Simulation summary

single W adatom on a pseudomorphic Cu overlayer two atomic layers thick on W(110)
functional: GGA-PBEsol
remark: not checked against measurements; the adatom is metastable, as it's lower once it enters or rearranges the surface; the adatom is partly embedded, or the surface buckles under it; probably depends on the cell's size; functionals disagree on its spin; the added element's arrangement is assumed
ΔE_hop, easy direction: 0.490 eV

α-quartz SiO2(0001) surface with 9.7 geminal silanols/nm², band of the symmetric Hf-Cl stretch of Cl bonded to Hf (one mode per cell) at the reacting site after the step O-H* + HfCl4 → O-HfCl3* + HCl, computational cell 1.4 nm² in area
functional: GGA-PBEsol
remark: not checked against measurements; the product may have lower forms; less sure, as it couples to atoms that were held; rough, from few k-points
IR intensity per cell summed over both in-plane directions: 30 km/mol

baddeleyite-type HfO2, complex formed by Sc incorporated on the Hf sublattice and a H interstitial, charge -1, spin 1/2, about C1 symmetry, nucleus: Hf with 7 O at 2.04 to 2.24 Å, 3.38 Å from the atom with the most spin
functional: PBEsol on HSE06 geometries
remark: this charge is never the stable one
net unpaired spin inside the atomic Voronoi polyhedron: 0.030 electrons

parallel-plate capacitor of wurtzite-type Al0.67Sc0.33N(0001) with both Mo(110) plates grounded, 8 cation planes thick, ordered alloy with zigzag chains of the rarer cation, bcc Mo strained to fit the film, single domain, with Mg in place of all the outermost cations at its top interface, at the top electrode
functional: LDA on r2SCAN+rVV10 geometries
remark: the same calculation in r2SCAN+rVV10 missed its lab check; an interface reacted; includes any change in the interface's bonding
Δφ_Bn on switching P from pointing toward the electrode to pointing away from it: 0.60 eV

a-GaZnO (Ga:Zn = 1:1), O atom (bonded to 1 Ga and 3 Zn at 1.88 to 2.11 Å) (the lower in coupling of 2 such), defect-free, melt-quenched sample 4
functional: r²SCAN
remark: such values missed their lab check; a learned potential made the glass
¹⁷O quadrupolar coupling constant C_Q: -2.54 MHz
η_Q: 0.60

amorphous In-Zn oxide (In:Zn = 2:1), In atom (bonded to 5 O at 2.08 to 2.25 Å), defect-free, quenched sample 7
functional: HSE06 on r2SCAN geometries
remark: such values missed their lab check, which had only other elements; a learned potential made the glass
QCC C_Q for In-115: 173 MHz

clean (110) surface of tantalum, surface Ta atom (bonded to 10 Ta, and to Cl of the adsorbate; level with the adsorbate-free surface's top heavy atom) beside reacted ClF3 (split into Cl (on Ta) and 3 × F (on Ta)), areal coverage of 0.81 per square nanometer
functional: r2SCAN+rVV10
remark: other products may be lower
smallest bond length d(Ta–Ta): 2.79 Å
length of the longest tantalum–tantalum bond: 3.39 Å
Ta(surface)-Cl(adsorbate) bond distance: 2.57 Å

4H polytype of SiC (P6₃mc) with vanadium substituted for 2.78% of its carbon atoms (1.3×10²¹ dopants per cm³), q = 0 dopants repeated periodically, hexagonal site bonded to 4 Si, r2SCAN lattice constants of the undoped host, Cₛ site symmetry, spin-orbit omitted
functional: LAK on r2SCAN geometries
remark: not checked against measurements; another form is close in energy, and other methods may prefer it
total magnetization per dopant atom: 1 μ_B
site-projected magnetic moment of V: 0.80 μ_B
moment carried by the atoms neighbouring vanadium: -0.02 μ_B

Sb2Te3 (space group R-3m, rhombohedral), tetradymite structure, uniaxial tensile stress along [10-10]
functional: r2SCAN+rVV10
remark: past the first instability in r2SCAN+rVV10
true stress in tension at 20% strain: 5.98 GPa
true stress in tension at 22.5% strain: 6.34 GPa
true stress in tension at 23.5% strain: 6.39 GPa
true stress in tension at 25% strain: 6.31 GPa
true stress in tension at 27.5% strain: 6.00 GPa

NiSi (space group Pnma, orthorhombic), zirconium atoms randomly occupying silicon lattice sites, 12.0 defects per 100 lattice sites, i.e. 24% of the Si sublattice, static lattice, directionally averaged
functional: LDA + Kubo-Greenwood on PBEsol geometries
remark: the lattice partly rebuilt itself on relaxing; a cell changed shape, which a film might not allow; not fully relaxed
residual electrical resistivity: 201 μΩ·cm
residual electrical resistivity normalized by defect concentration: 17 μΩ cm per % of sites

CuAu-type In0.5Ga0.5As, complex formed by a H interstitial and a H interstitial, In and Ga in alternate (001) planes (the real alloy is mostly random), charge 0, Cs symmetry, local vibrational mode: the 3rd highest of 4, mainly a rattling of the whole H2 molecule
functional: PBEsol at r2SCAN's lattice
harmonic wavenumber for a supercell of 64 lattice sites with single-k-point sampling: 623 1/cm

ordered Mg0.75Cd0.25Te (space group P-43m, cubic), Ir incorporated on the Cd sublattice, ordered alloy
functional: r2SCAN+rVV10
remark: the spin is unsure
no. of unpaired e⁻ (charge +2): 1
no. of unpaired e⁻ (charge +1): 2
no. of unpaired e⁻ (charge 0): 3
no. of unpaired e⁻ (charge -1): 2
on-site magnetic moment of Ir in the +2 charge state, integrated over the PAW sphere: 0.47 μ_B
on-site magnetic moment of Ir in the +1 charge state, integrated over the PAW sphere: 1.05 μ_B

β-Si3N4(0001) with 6.0 NH2 and 6.0 NH per nm², band of the Si-N stretch of NH bonded to Hf and Si (one mode per cell) at the reacting site after the step N-Hf(NH2)(NMe2)2* + NH3 → N-Hf(NH2)2(NMe2)* + HNMe2 (earlier: Hf(NMe2)4 binds at N-H and loses NMe2 as HNMe2, then NH3 replaces the grafted group's NMe2 with NH2, releasing HNMe2), 1.5 nm² cell
functional: GGA-PBEsol
remark: not checked against measurements; another conformer than in r2SCAN+rVV10; the product may have lower forms
I_IR per cell (E ⊥ surface): 17 km/mol

gaseous Ge(Me-amd)2, name: bis(N,N'-dimethylacetamidinato)germanium
functional: ωB97M-V//ωB97X-D3(BJ)
remark: the ion is at best metastable
C 2p character of the excess-electron orbital in the rearranged anion: 41 %
N 2p character of the excess-electron orbital in the rearranged anion: 28 %
H 1s character of the excess-electron orbital in the rearranged anion: 10 %
Ge 4p character of the excess-electron orbital in the rearranged anion: 8 %
C 2s character of the excess-electron orbital in the rearranged anion: 4 %
fraction of the rearranged anion's excess-electron orbital lying outside the occupied free-atom shells: 7 %

amorphous Ga-Zn oxide (Ga:Zn = 5:1), Zn atom (bonded to 3 O at 1.88 to 2.00 Å), defect-free, quenched sample 6
functional: r²SCAN
remark: such values missed their lab check; a learned potential made the glass
nuclear quadrupole coupling constant C_Q of ⁶⁷Zn: 36.9 MHz
η_Q: 0.66

ordered Hf0.5Zr0.5O2 (space group Pc, monoclinic), complex formed by F incorporated on the O sublattice and Y incorporated on the Hf sublattice, ordered alloy, lowest-energy configuration for each charge state
functional: HSE
remark: not checked against measurements
ΔE_form at ε_vol = -1.5% (hydrostatic), q = -2, E_F at VBM: 239 meV
ΔE_form at ε_vol = +1.5% (hydrostatic), q = -2, E_F at VBM: -228 meV
formation energy at -2% (001) biaxial strain relative to the unstrained crystal, charge state -2, Fermi level at the valence band maximum: 184 meV
formation energy at +2% (001) biaxial strain relative to the unstrained crystal, charge state -2, Fermi level at the valence band maximum: -284 meV
ΔE^f (q = -2, E_F = E_v, σ ∥ [100], ε = -1%): -14 meV
ΔE^f (q = -2, E_F = E_v, σ ∥ [100], ε = +1%): 10 meV

clean (0001) surface of ruthenium, band of the rock of CH3 bonded to three Ru (the lower in wavenumber of 2 such; one mode per cell) at the reacting site after the step SiMe3* → SiMe2* + Me* (earlier: SiMe3(NMe2) dissociates at its bond to NMe2), computational cell 1.0 nm² in area
functional: rev-vdW-DF2
remark: not checked against measurements; the product may have lower forms
I_IR per cell (E ⊥ surface): 0.0 km/mol

amorphous InGaZnO4 generated with a cooling rate of 270 K/ps, O atom (bonded to 1 In, 1 Ga and 1 Zn; 2.51 Å from the defect) at an O vacancy (charge +2; the missing O was bonded to 1 In, 1 Ga and 1 Zn; nearest metals Zn at 1.9 Å, In at 2.2 Å, Zn at 2.5 Å, Ga at 3.1 Å and Zn at 3.4 Å)
functional: r²SCAN
remark: such values missed their lab check; a learned potential made the glass; includes a lasting rearrangement of the glass
¹⁷O quadrupolar coupling constant C_Q: 5.37 MHz
η_Q: 0.42

hydrogen adatom on CH2CHCH2-precovered rhodium (211) (2.8 × 10¹⁴ CH2CHCH2 per cm²), slab area 1.07 × 10⁻¹⁴ cm² per cell
functional: RPBE//rev-vdW-DF2
remark: the same calculation in rev-vdW-DF2 missed its lab check on clean surfaces
ΔE_f (vs. H2(g)): -0.26 eV
change in adsorption energy relative to the clean surface (positive = weaker binding): 0.17 eV

Al(CH3CH(CH2)CH3)3* + CuI* → Al(CH3CH(CH2)CH3)3I* + Cu* over the η2-CuAl(001) surface terminated by Al and Cu (cell axes b < c < a)
functional: rev-vdW-DF2
remark: this method puts whole depositions too far uphill; a pose with a barely broken bond is lower
reaction energy with each species adsorbed separately: 0.63 eV

2H-MoS2 (P63/mmc) substitutionally doped with silicon to 7.7×10²⁰ cm⁻³ (2.08% of the sulfur sites), layered bulk, neutral dopants in a periodic supercell, undoped r2SCAN+rVV10 lattice parameters, without SOC
functional: r2SCAN on r2SCAN+rVV10 geometries
remark: not checked against measurements
energy of the conduction valley at K relative to the band edge in the undoped host: 0.064 eV
change upon doping in the energy offset of the K conduction valley from the CBM: 0.026 eV

In/Gd co-substituted wurtzite AlN with cation-site fractions of 8.33% In and 8.33% Gd, fully relaxed, single Al40In4Gd4N48 SQS
functional: GGA-PBEsol
remark: the same calculation in r2SCAN+rVV10 missed its lab check
electronic dielectric constant in the basal plane: 5.16
electronic dielectric constant along [0001]: 5.34

amorphous-state HfF4, reaction HfH3* + F* + SiH4(g) → HfH4* + SiH3F(g) at a top Hf atom (originally bonded to 6 F), periodic surface cell, 1.39 nm² in area
functional: ωB97M-V//r2SCAN+rVV10
remark: not checked against measurements; includes a rearrangement of the surface; one site of one small amorphous model
reaction energy of ligand uptake: 0.99 eV

the aqueous cleavage of the Si-H bond of SiF3-H by water (helped by NH3), 3 further explicit waters, etchant at 1 mol/L, associative path
functional: r2SCAN-D4/SMD//B3LYP-D4
remark: this method missed its lab check
Gibbs free energy of the reactant complex relative to the separated reactants at 25 °C: 31.2 kJ/mol
G(first intermediate, adduct) − G(separated reactants) at 25 °C: -46.6 kJ/mol
G(TS2) − ΣG(isolated reactants) for the Si–O bond-forming step at 25 °C: -9.2 kJ/mol
G(INT2, adduct) − G(separated reactants) at 25 °C: -13.1 kJ/mol
Gibbs energy of the third transition state relative to the separated reactants (Si-H breaks and 3 H transfers, 25 °C): 23.9 kJ/mol
Gibbs free energy of the product complex relative to the separated reactants at 25 °C: -132.8 kJ/mol

a-InZnO (In:Zn = 1:2), Zn atom (neighbours O at 1.94, 1.95 and 1.97 Å; H at 1.69 Å; nearest metal Zn at 2.88 Å; 1.69 Å from the defect) at an O vacancy holding one H (charge +1; as H on metal; the missing O was bonded to 2 In and 2 Zn; nearest metals Zn at 2.0 Å, In at 2.1 Å, Zn at 2.1 Å, In at 2.5 Å and Zn at 2.9 Å)
functional: HSE06 on r2SCAN geometries
remark: such values missed their lab check; a learned potential made the glass
nuclear quadrupole coupling constant C_Q of ⁶⁷Zn: -13.7 MHz
η_Q: 0.14

gaseous SeH(tBu), name: (tert-butyl)hydridoselenium
functional: G0W0@ωB97X-D3(BJ)//ωB97X-D3(BJ)
binding energy of occupied level 7 counted down from the HOMO, degenerate levels counted once: 15.4 eV
binding energy of occupied level 8 counted down from the HOMO, degenerate levels counted once: 15.8 eV
binding energy of occupied level 9 counted down from the HOMO, degenerate levels counted once: 18.1 eV

reactant complex of the gas-phase ligand exchange Co(acac)2 + SiH2I2 → Co(acac)I + SiH2IOC(CH3)(CHC(CH3)(O)), quartet; acac: acetylacetonate
functional: r2SCAN-D4//ωB97X-D3(BJ)
remark: not checked against measurements
enthalpy minus the summed enthalpies of the isolated reactants, all at 298 K: -22.6 kJ/mol

elementary step Ir(CH2CHCH2)(CO)3* → Ir(CH2CCH2)(CO)3* + H* on CH2CHCH2-covered Ir(211) with 2.2 preadsorbed CH2CHCH2 per nm², slab area 1.82 × 10⁻¹⁴ cm² per cell
functional: rev-vdW-DF2
remark: this method missed its lab check on clean surfaces' barriers
energy of the activated complex relative to the reactant in the gas phase: -3.11 eV
ΔE_a,app (covered − clean), with gas-phase reference states: 0.83 eV

(111) face of bare nickel, ordered monolayer of the carboxylic acid C13H26O2 (R-COOH → RCOO* + ½ H2, R = dodecyl), 5.5 molecules/nm², 2 per cell
functional: BEEF-vdW on rev-vdW-DF2 geometries
remark: this kind of calculation missed its lab check; such changes were mostly too negative
work function change upon coating: -1.34 eV

bare Co(0001), surface Co atom (bonded to 9 Co, and to Cl of the adsorbate; 0.1 Å above the adsorbate-free surface's top heavy atom; one of 4 alike) beside reacted WOCl4 (split into Cl3OW (on Co) and Cl (on Co)), coverage 1.19 per nm²
functional: r2SCAN ΔSCF on r2SCAN+rVV10 geometries
remark: its lab check passed, but had no case like this; other products may be lower; about the mean of a spin-split line
XPS chemical shift of Co 2p3/2 from the substrate component: -0.13 eV
initial-state part of BE(Co 2p3/2) − BE(substrate Co 2p3/2): -0.16 eV
final-state contribution to the Co 2p3/2 core-level shift relative to the substrate peak: 0.03 eV

MgCp2 on bare Pt(111), molecularly adsorbed at 0.94 per nm²
functional: r2SCAN+rVV10
remark: partly dissociated, with a bond stretched by over 18%
surface distortion energy: 0.48 eV
adsorbate distortion energy: 5.05 eV
interaction energy of the deformed adsorbate and surface: -8.69 eV
change in nonlocal dispersion energy on adsorption: -1.05 eV

rutile TiO2 (space group P42/mnm), Ni on Ti's site, net spin 0 μB at charge 0 and 1 μB at charge -1
functional: HSE
remark: the same atoms are lower as another defect; the spin is unsure; a lower electronic state was found; depends on the cell's size; such values missed their lab check
emission bandwidth at 0 K for electron capture by a center of charge 0: 0.51 eV